Computed values

compound  system  functional  remark  result
Mo(110) (clean surface)  reaction [C3H5O]* + MoCl5 → Cl* + [C3H5O]MoCl4* at a full inhibitor layer of acetone (bound by acetone → C3H5O* + ½ H2; 4.6 per nm²), 1.54 nm² slab cell, gas phase at 10 Pa  transition-state theory on rev-vdW-DF2//r2SCAN+rVV10  not checked against measurements; each molecule is taken to wait as the bound ion; from a constrained structure, not a true saddle; the top may be a constrained point on the way into the layer; with estimated vibrations  log10 of the reverse rate constant in s⁻¹ (400 °C) 10.8
β-Si3N4(0001) with surface group densities of 6.0 nm⁻² (OH) and 6.0 nm⁻² (NH)  reaction O-H* + Hf(NO3)4 → O-Hf(NO3)3* + HNO3, 1.50 nm² slab cell, gas phase at 10 Pa  transition-state theory on r2SCAN+rVV10  this method missed its lab check on sticking probabilities; the slab has a lower form  log10 of the reverse rate constant in s⁻¹ (250 °C) 12.8; log10 of the reaction probability per collision (250 °C) -1.0
W(110) (clean surface)  reaction MoCl5 → MoCl4* + Cl* at a full inhibitor layer of butyl(dimethylamino)dimethylsilane (bound by SiMe2(nBu)(NMe2) → SiC8H20N* + ½ H2; 2.0 per nm²), less one molecule per cell,, 1.48 nm² slab cell, gas phase at 10 Pa  transition-state theory on optB88-vdW//r2SCAN+rVV10  not checked against measurements; from a constrained structure, not a true saddle; other bonds change too; with estimated vibrations  log10 of the reverse rate constant in s⁻¹ (400 °C) 9.0
Ru(0001) (clean surface)  reaction Ru(EtCp)(dmpd) → C14H19Ru* + H* (by C-H scission; Ru(EtCp)(dmpd) = (2,4-dimethylpentadienyl)(ethylcyclopentadienyl)ruthenium) at a full inhibitor layer of trimethoxy(propyl)silane (bound by Si(nPr)(OMe)3 → SiC6H15O3* + ½ H2; 1.9 per nm²), 1.57 nm² slab cell, gas phase at 10 Pa  transition-state theory on r2SCAN+rVV10  not checked against measurements; a product has no bond to the surface, and might desorb; an unconfirmed saddle; with estimated vibrations  log10 of the reverse rate constant in s⁻¹ (250 °C) 7.4
Cu2O(100) with 5.6 bridging OH/nm² (model of native copper oxide)  reaction C4H9S* + H2 → BuSH + H* at a full inhibitor layer of butanethiol (bound by BuSH + OH* → C4H9S* + H2O; 5.6 per nm²), 1.43 nm² slab cell, gas phase at 10 Pa  transition-state theory on optB88-vdW//r2SCAN+rVV10  r2SCAN+rVV10 missed its lab check on layers' densities and losses; a higher saddle may lie on the way  log10 of the reverse rate constant in s⁻¹ (250 °C) 7.5; log10 of the reaction probability per collision (250 °C) -19.2
amorphous Ta2O5 with 4.7×10¹⁴ OH/cm²  reaction O-H* + HfCp(OMe)3 → O-Hf(C5H5)(OMe)2* + MeOH (HfCp(OMe)3 = (cyclopentadienyl)trimethoxohafnium), 1.27 nm² slab cell, gas phase at 10 Pa  transition-state theory on r2SCAN+rVV10  this method missed its lab check on sticking probabilities; one patch of a glass that a learned potential made; the slab has a lower form; with estimated vibrations  log10 of the reverse rate constant in s⁻¹ (250 °C) 9.5; log10 of the reaction probability per collision (250 °C) 0.0
bare C54 TiSi2(001) surface  reaction C4H7O* → C3H7* + CO* at a full inhibitor layer of butanal (bound by butanal → C4H7O* + H*; 3.8 per nm²), surface cell area 1.57 nm²  transition-state theory on optB88-vdW//r2SCAN+rVV10  r2SCAN+rVV10 missed its lab check on layers' densities and losses; the products may lie far above their lowest places; the slab has a lower form  log10 of the reverse rate constant in s⁻¹ (250 °C) 11.7
amorphous HfO2 with 6.7 OH per nm²  reaction O-H* + Hf(OtBu)4 → O-Hf(OtBu)3* + tBuOH (Hf(OtBu)4 = tetrakis(tert-butoxo)hafnium) at a full inhibitor layer of (dimethylamino)trimethylsilane (bound by SiMe3(NMe2) + H* → SiC3H9* + C2H7N; 2.5 per nm²), 1.19 nm² cell, gas at 10 Pa  transition-state theory on r2SCAN+rVV10  not checked against measurements; a surface atom is drawn up, over an unknown barrier; from a constrained structure, not a true saddle; one patch of a glass that a learned potential made; the top may be a constrained point on the way into the layer; with estimated vibrations  log10 of the reverse rate constant in s⁻¹ (250 °C) 9.8; log10 of the reaction probability per collision (250 °C) -16.7